Computed values

VSiO3 (space group R-3) by r²SCAN+U => calculated density 4.61 g/cm3
CsKLaNbO5 (space group P4/nmm) by DFT (r2SCAN) => calculated density 5.01 g/cm3, decomposition energy ΔE_d (compound minus competing phases) -10 meV per atom, cohesive energy of the solid 5.80 eV/atom